Computed values

An O atom (of a hydroxyl; neighbours Ga at 1.87 Å (which has 4 O), In at 2.21 Å (6 O); H at 0.964 Å; 0.96 Å from the defect) at interstitial H (charge +1; as a hydroxyl; nearest metals Ga at 2.4 Å, In at 2.7 Å, Ga at 3.3 Å, Zn at 3.5 Å and Ga at 3.7 Å) in low-density a-InGaZnO$_4$ (ρ = 4.75 g/cm³) was studied in LAK with a full core hole on r²SCAN geometries (remark: such values missed their lab check; a learned potential made the glass), where its oxygen K-edge absorption threshold shift ΔE relative to the same atom in the absence of the defect equals 1.62 eV and its O K-edge XAS centroid shift vs. the same atom in the defect-free structure equals 0.89 eV.